DFT results

Crystal; Symmetry; System; Theory; Remark; Result
orthorhombic Mg3Pt3Zn2; Immm, no. 71; -; HSE06; -; electronic density of states near the Fermi level (within about 0.2 eV) 0.222 states/eV per atom
trigonal Sr3Ta2TiO9; P-3m1, no. 164; under uniaxial strain of -1.6% in the [11-20] direction; PBEsol; -; "electronic density of states near the Fermi level (within about 0.4 eV) 0.218 states/eV per atom; energy relative to the unstrained structure 2.399 meV atom⁻¹; σ (uniaxial, tension positive) -3.615 GPa"
monoclinic Pd5AuC2; C2, no. 5; -; r2SCAN; -; "theoretical density 11.54 g/cc; average nearest-neighbor distance ⟨dNN⟩ 2.068 angstrom; a-axis length 9.041 angstrom; cell length b 5.060 angstrom; lattice constant c 5.557 angstrom; conventional unit-cell parameter β 121.5 °"
HfTi2Ga4; Immm; at 16 GPa; r2SCAN; -; "a-axis length 3.038 angstrom; cell length b 3.988 angstrom; lattice constant c 17.08 angstrom; theoretical density 8.878 g/cc; average nearest-neighbor distance ⟨dNN⟩ 2.505 angstrom; distance from hafnium to the closest atom in its first coordination shell 2.780 angstrom"
orthorhombic CaVO3; Pnma; -; HSEsol; -; electronic density of states near the Fermi level (within about 0.4 eV) 0.278 states/eV per atom
rhombohedral Ti6NO; R-3, no. 148; -; r2SCAN+rVV10; doubtful: it includes the strain energy of another functional's geometry; ΔHf -1.35 eV atom⁻¹
rhombohedral SnSi3O6; R3, no. 146; -; r2SCAN+rVV10; -; "Voigt–Reuss–Hill shear modulus 31.15 GPa; Young's modulus E in the Hill approximation 80.52 GPa; elastic stiffness constant C11 260.2 GPa; elastic stiffness constant C12 88.78 GPa; elastic stiffness constant C13 9.27 GPa"
rhombohedral Sc4Ag2TlAl; R-3m, no. 166; -; BEEF-vdW; -; ΔHf -0.28 eV atom⁻¹
hexagonal NiS2 (nickel disulfide); P63mc, no. 186; -; LDA; -; electronic density of states near the Fermi level (within about 0.2 eV) 0.374 states/eV per atom
trigonal BaScRhO6; P312, no. 149; -; r2SCAN; -; mean atomic volume 15.5 Å³ per atom
orthorhombic Zn6Hg2S6TeSe; Imm2, no. 44; -0.8% (001) biaxial strain; r2SCAN; -; calculated lowest direct bandgap 1.026 eV
monoclinic Cd4Sn3S2Te5; Cm, no. 8; -; PBEsol; -; calculated Eg 0.30 eV